gaseous SiH3(iPr-amd), name: (N,N'-diisopropylacetamidinato)silane | B2GP-PLYP-D3(BJ)//ωB97X-D3(BJ) (remark: not checked against measurements) | vertical ionization energy: 7.99 eV | adiabatic ionization energy (the cation is rearranged): 7.05 eV
C11b MoSi2 (112)[1-10] symmetric tilt grain boundary containing interstitial O, 1 solute atom per 0.82 nm² | r2SCAN (remark: not checked against measurements) | segregation energy from an interstitial site in bulk MoSi2 (negative if bound) (most stable site): -1.89 eV
parallel bilayer of MgCl2 on H-MoTe2 in AbA BcA stacking, site order bottom to top, uppercase = anion, coherently strained layers | LDA (remark: not checked against measurements) | interlayer spacing between the facing atomic planes: 3.303 Å | electrostatic potential step (vacuum above minus below): 182.4 mV | interlayer shear mode of rigid layers: 17.7 cm-1 | interlayer breathing mode of rigid layers: 33.9 cm-1
amorphous InGaZnO4 of low density (4.75 g/cm³), O atom (bonded to 1 In, 1 Ga and 2 Zn at 1.89 to 2.13 Å), defect-free, quenched sample 1 | r2SCAN with semicore states (remark: such values missed their lab check; a learned potential made the glass) | quadrupole coupling C_Q of ¹⁷O: 3.17 MHz